First-principles data

HSE06 gives the Sc<sub>5</sub>Sb<sub>4</sub>S (100) surface (space group I4/mmm, No. 139) (4.0 Å thick) (remark: doubtful: it includes the strain energy of another functional's geometry) a surface energy of 0.87 J/m2. PBEsol+DMFT gives CaRu<sub>2</sub>O<sub>6</sub> (space group P-31m, No. 162) a largest lasting moment of a d shell in the paramagnet of 0.872 μB and a largest instantaneous moment of a d shell of 1.895 μB. HSE06 gives a neutral missing Pt atom (V<sub>Pt</sub>) in PtPd<sub>2</sub>Cu<sub>9</sub> (space group P4/mmm, No. 123) (48-site supercell, all Δμ = 0 relative to the elemental phases) (remark: doubtful: it includes the strain energy of another functional's geometry) a defect formation energy of 1.81 eV. PBEsol predicts that Nb substituting for Ta (site 2 of 2) in K2BaTa3O9 (space group P-3m1) (1 in 6) has a substitution energy of 0.43 eV. optB86b-vdW predicts that Fe at the Ir position (Fe<sub>Ir</sub>) in IrGaAl<sub>4</sub> (space group Fddd, No. 70) (1/4 substitution) (remark: doubtful: it includes the strain energy of another functional's geometry) has a substitution energy of 1.95 eV. HSE06 gives the neutral Cu interstitial (Cu<sub>i</sub>) in ordered Ga<sub>0.25</sub>Al<sub>0.75</sub>P<sub>0.75</sub>As<sub>0.25</sub> (space group Cm, No. 8) (cell size N<sub>atoms</sub> = 32) a calculated widest gap near the Fermi level of 1.945 eV and a calculated gap between filled and empty levels of 0.000 eV. SOGGA11 gives S at the P position (S<sub>P</sub>) (site 2 of 3) in GaAlNP (space group Cm, No. 8) (1/9 substitution) (remark: doubtful: it includes the strain energy of another functional's geometry) a substitution energy of -0.08 eV. r²SCAN gives a neutral H interstitial in Ba2SrAg (space group R3m) (28-atom cell) a density of states within about 0.4 eV of the Fermi level of 1.101 states/eV per atom. PBEsol gives a (11-20) film of BaAg2Al (about 11 Å thick (on the ordered crystal's own axes), with Li for the outermost Ag) a mean distance to the nearest neighbour of 2.807 Å, a height between the outermost atoms of 9.328 Å and a distance from a replaced site to the nearest atom of the rest of the film of 2.636 Å. r2SCAN+D4 gives BiSbSeTe<sub>2</sub> (space group R-3m, No. 166) a hole mass (harmonic mean over directions) of 0.171 m_e. evGW0@r2SCAN gives Au at the Ag position (Au<sub>Ag</sub>) (site 2 of 2) in LiAg<sub>2</sub>SbSe<sub>4</sub> (space group I-4, No. 82) (1/8 substitution) (remark: doubtful) a calculated widest gap near the Fermi level of 0.769 eV. HISS+SOC gives Ca<sub>5</sub>Ag (space group P4/mmm, No. 123) a density of states within about 0.2 eV of the Fermi level of 0.820 states/eV per atom. HISS gives the Ni<sub>5</sub>Ge (010) surface (space group Cmmm, No. 65) (10.4 Å thick) a calculated band gap of 0.00 eV. r²SCAN gives a neutral missing Zn atom (V<sub>Zn</sub>) (site 6 of 7) in Zn<sub>7</sub>S<sub>5</sub>SeTe (space group R3m, No. 160) (cell size N<sub>atoms</sub> = 42) (remark: doubtful) a net spin moment of the cell of 0.252 μB and a largest spin moment on one atom of 0.060 μB. LDA gives the In<sub>2</sub>AlF<sub>6</sub> (010) surface (space group C2/m, No. 12) (10.8 Å thick) a density of states within about 0.2 eV of the Fermi level of 0.061 states/eV per atom. r²SCAN gives the scandium monotelluride (110) surface (space group P4/nmm, No. 129) (8.4 Å thick) a surface energy of 0.43 J/m2. r²SCAN predicts that InGaAl3Sb5 (space group Imm2) has a mean electron mass of 0.10 m_e. r2SCAN+D3(BJ) predicts that a sheet of indium monosulfide (space group R-3m, No. 166) (3L) has an electron affinity of 4.65 eV. PBEsol predicts that Mn<sub>2</sub>HfZr<sub>2</sub>S<sub>8</sub> (space group C2/m, No. 12) has a volume of 20.2 Å³/atom. r2SCAN+rVV10 gives a sheet of ordered CoTeCl<sub>0.5</sub>Br<sub>0.5</sub> (space group Pmm2, No. 25) (1-layer) a mean distance to the nearest neighbour of 2.411 Å, a height between the outermost atoms of 5.421 Å, a lattice constant a of 3.553 Å and a lattice constant b of 5.122 Å. PET-OMAD-S+D3(BJ) (machine-learned potential) gives a sheet of ordered Hf<sub>0.5</sub>Zr<sub>0.5</sub>S<sub>1.75</sub>Se<sub>0.25</sub> (space group Cm, No. 8) (1-layer) an energy of formation of -1.50 eV/atom. vdW-DF3-opt1 predicts that the YScPd<sub>2</sub>Ga<sub>2</sub> (11-20) surface (space group P-3m1, No. 164) (8.8 Å thick) (remark: doubtful: it includes the strain energy of another functional's geometry) has a surface energy of 1.69 J/m2. HISS gives the ordered ZnSe<sub>0.5</sub>Te<sub>0.5</sub> (010) surface (space group Cm, No. 8) (8.3 Å thick) an ionization energy of 6.29 eV. HISS+SOC gives the ordered Mg<sub>0.5</sub>Cd<sub>0.5</sub>S<sub>0.5</sub>Te<sub>0.5</sub> (11-20) surface (space group R3m, No. 160) (6.5 Å thick) an electron affinity of 3.27 eV. r²SCAN predicts that Au at the Cu position (Au<sub>Cu</sub>) (site 3 of 4) in NiCu<sub>3</sub> (space group R-3m, No. 166) (x_Au = 4.17%) (remark: doubtful: differences from other cells or methods may come from unequal k-meshes, smearings or other settings) has a density of states within about 0.4 eV of the Fermi level of 0.607 states/eV per atom. r²SCAN gives substitutional Re (Re<sub>Si</sub>) in silicon (1/32 substitution) a net spin moment of the cell of 1.001 μB and a largest spin moment on one atom of 0.771 μB. r²SCAN predicts that the CdGaAsS (11-20) surface (space group R3m, No. 160) (4.0 Å thick) has an electron affinity of 3.34 eV. PBEsol+D3 predicts that a neutral missing S atom (V<sub>S</sub>) (site 2 of 2) in ordered AlSCl<sub>0.5</sub>Br<sub>0.5</sub> (space group Cm, No. 8) (36-site supercell, all Δμ = 0 relative to the elemental phases) (remark: doubtful: it includes the strain energy of another functional's geometry) has a defect formation energy of 3.85 eV. HSE06 predicts that CuGaGe (space group F-43m) (remark: doubtful: it includes the strain energy of another functional's geometry) has an energy of formation of 0.04 eV/atom. HSE06 predicts that Ti<sub>2</sub>WCo<sub>3</sub>Ge<sub>3</sub> (space group Amm2, No. 38) has a net moment of 0.33 μB/atom. r²SCAN predicts that the Cu<sub>11</sub>Al (10-10) surface (space group P-62m, No. 189) (7.6 Å thick) has a work function of 4.43 eV. r2SCAN+SOC predicts that the Mg<sub>6</sub>AuBi<sub>2</sub> (10-10) surface (space group P-62m, No. 189) (13.2 Å thick) has a calculated band gap of 0.00 eV.